First-principles data

Ba$_2$AlSi [Amm2] | r2SCAN | electron occupation of the 5p subshell per barium atom: 6.0 | Ba 5p-band center vs. E$_F$ (occupied states): -14.06 eV | electron occupation of the 3p subshell per aluminum atom: 2.7 | Al 3p-band center vs. E$_F$ (occupied states): -1.96 eV | electron occupation of the 3p subshell per silicon atom: 3.8 | Si 3p-band center vs. E$_F$ (occupied states): -1.74 eV